{"formula": "PdAgKI6", "sg": "#163", "xc": "r2SCAN+rVV10", "net moment [μB per atom]": 0.00}
{"formula": "B2 HgMn", "xc": "r2SCAN", "net moment [μB per atom]": 0.00}
{"formula": "Cd2BiNaF8", "sg": "#139", "xc": "r2SCAN", "net moment [μB per atom]": 0.00}
{"formula": "Li5BrCl4", "sg": "Cmc21", "xc": "PBE", "net moment [μB per atom]": 0.00}
{"formula": "Cu2BaO2F2", "sg": "#80", "xc": "r2SCAN", "net moment [μB per atom]": 0.00}
{"formula": "Sn6Pt4As3Te3", "sg": "#146", "xc": "r2SCAN", "net moment [μB per atom]": 0.00}
{"formula": "RuMgGe", "sg": "#129", "xc": "r2SCAN", "net moment [μB per atom]": 0.00}
{"formula": "Al9Mn8Ce2", "sg": "#166", "xc": "r2SCAN", "net moment [μB per atom]": 1.34}
{"formula": "InHgCa", "sg": "#62", "xc": "r2SCAN", "net moment [μB per atom]": 0.00}
{"formula": "MnK2Se4", "sg": "#122", "xc": "r2SCAN", "net moment [μB per atom]": 0.00}
{"formula": "V2RhLiO6", "sg": "#58", "xc": "r2SCAN", "net moment [μB per atom]": 0.20}
{"formula": "PdTa2H2", "sg": "#139", "xc": "PBE", "net moment [μB per atom]": 0.00}